First-principles data

At the r2SCAN level, Zn on Si's site in beta-Si3N4 (P63/m) (net spin 2 μB at charge 0 and 1 μB at charge -1) (remark: such energies were too low in their lab check) shows a vertical emission energy for radiative electron capture at charge state 0 of 4.33 eV and a vertical hole photoionization energy of the defect in charge state 0 of 0.66 eV. At the PBEsol level, boron atoms inserted at random interstitial positions in hexagonal Ru (P6₃/mmc, No. 194) (concentration of 3.1 per 100 host sites) shows an RMS atomic displacement from lattice sites of 0.06 angstrom, a largest principal strain against the perfect crystal at equal volume (in any cell, uncertain by up to 2 points) of 0.1 % and an average number of ruthenium atoms coordinating an interstitial of 6. According to rev-vdW-DF2, an ordered monolayer of the thiol C7H8S (R-SH → RS* + ½ H2, R = benzyl) on bare Au(111) (4.58 molecules per nm², 2 per cell) (remark: without the metal adatoms that real thiolates bind; without the herringbone reconstruction) has a number of adsorbate–surface bonds averaged over the molecules of 2 per molecule and an avg. bond length, adsorbate S to substrate Au of 2.49 angstrom. According to transition-state theory on ωB97M-V//r²SCAN+rVV10, the reaction O-H* + HfCp(NMe2)3 → O-Hf(C5H5)(NMe2)2* + HNMe2 (HfCp(NMe2)3 = (cyclopentadienyl)tris(dimethylamido)hafnium) at a full inhibitor layer of butyl(dimethylamino)dimethylsilane (bound by SiMe2(nBu)(NMe2) + H* → SiC6H15* + C2H7N; 2.1 per nm²) on amorphous SiO₂ with 4.1 OH/nm² (A = 1.45 nm², P = 10 Pa) (remark: not checked against measurements; an unconfirmed saddle; one patch of a glass that a learned potential made; the slab has a lower form; with estimated vibrations) has an Arrhenius parameter E_a for the rate constant from the adsorbed state at 250 °C of 0.93 eV, a log10 of the first-order rate constant for reaction of the adsorbed species, in s⁻¹, at 250 °C of 2.0 and a log10 of the reactive uptake coefficient at 250 °C of -9.4. At the PBEsol with a finer k-mesh on r²SCAN+rVV10 geometries level, a shorted capacitor of tetragonal (P4mm) BaTiO3 (001) between Pd(001) electrodes (17 cation planes thick, ending in TiO2, fcc Pd strained to fit the film, abrupt single-domain model) (remark: the same calculation in r2SCAN+rVV10 missed its lab check; carriers spilled into the film in r2SCAN+rVV10, so barriers and fields reflect a pinned band edge, not the interface; includes any change in the interface's bonding) shows an n-type Schottky barrier for P away from the electrode relative to P toward it of 0.48 eV. At the transition-state theory with Eckart tunneling on PW6B95-D3(BJ)//ωB97X-D3(BJ) level, the gas-phase reaction NbF₅ + N₂H₄ → Nb(NH₂NH)F₄ + HF (remark: the same calculation in ωB97M-V missed its lab check on rates; the pair may be trapped as a complex) shows a base-10 logarithm of the limiting high-pressure rate constant k_∞ in cm³ molecule⁻¹ s⁻¹ at 100 °C of -16.6, a base-10 logarithm of the limiting high-pressure rate constant k_∞ in cm³ molecule⁻¹ s⁻¹ at 200 °C of -16.2, a base-10 logarithm of the limiting high-pressure rate constant k_∞ in cm³ molecule⁻¹ s⁻¹ at 300 °C of -15.9 and a base-10 logarithm of the limiting high-pressure rate constant k_∞ in cm³ molecule⁻¹ s⁻¹ at 400 °C of -15.7. According to HSE06, F_O in θ-Al₂O₃ (C2/m, No. 12) (charge 0, spin 1/2, on the O site with 3 Al at a mean 1.79 Å, about Cs symmetry, nucleus: O with 3 Al at 1.75 to 1.87 Å, 1.75 Å from the atom with the most spin, mean of 2 alike) (remark: this charge is never the stable one) has a ¹⁷O principal hyperfine coupling constant (smallest in magnitude) of -62.4 MHz, an oxygen-17 hyperfine interaction tensor eigenvalue with the middle absolute value of -62.9 MHz, a principal component of A(¹⁷O) with the largest absolute value of -81.6 MHz and a core-polarization contribution to the ¹⁷O isotropic hyperfine coupling constant of 3.68 MHz. At the PBEsol level, paired Nb and Si vacancies in hexagonal NbSi₂ (P6₂22, No. 180) (remark: not checked against measurements) shows a binding energy of the complex for Si vacancy and Nb vacancy (positive means attraction) of 0.20 eV. According to ωB97X-D3(BJ), gaseous HfCl3(NEtMe)⁻ (doublet, anion of: trichloro(ethylmethylamido)hafnium) has a minimum Hf–Cl distance between central atom and ligand of 2.438 angstrom, a longest Hf–Cl distance from the central atom to a ligand of 2.449 angstrom, a Hf–N interatomic distance of 2.039 angstrom, a θ_min(Cl–Hf–Cl) of 97 deg, a maximum Cl–Hf–Cl valence angle of 141 deg and a θ_min(Cl–Hf–N) of 97 deg. At the r2SCAN level, Si at the Σ13 (510)[001] STGB in bcc Mo (replacing molybdenum 3.0 Å from the grain-boundary plane, one solute atom for every 0.76 nm²) (remark: this method missed its lab check) shows a segregation energy ΔE_seg from a bulk Mo substitutional site (negative if bound) of -0.08 eV. According to LDA on PBEsol geometries, antisite mixing between the sublattices of cubic RuSi (Pm-3m, No. 221) (degree of long-range order η = 0.91, 1 for perfect order, 0 for a random alloy) has an electronic density of states at the Fermi energy, N(E_F) of 0.24 states/(eV atom) and an energy per atom relative to the perfect crystal of 0.129 eV per atom. At the rev-vdW-DF2 level, an overlayer of NH on the Si-terminated hexagonal MoSi₂(10-11) surface (surface cell area 1.07 nm²) shows a Φ(θ = 9.4 nm⁻²) of 3.01 eV, a mean Bader charge per adsorbate at 9.4 per nm² of -1.50 e, a Φ(θ = 11.2 nm⁻²) of 3.29 eV and a mean Bader charge per adsorbate at 11.2 per nm² of -1.49 e.